Simulation summary

Task: estimate the DFT-HSE06 result for PbLu2F8 [P21/m].
Answer: theoretical direct gap E_g^dir 7.25 eV, theoretical electronic band gap E_g with SOC included 6.59 eV, calculated density 7.94 g cm⁻³ and formation energy ΔE_cp relative to the most competing phases 5 meV per atom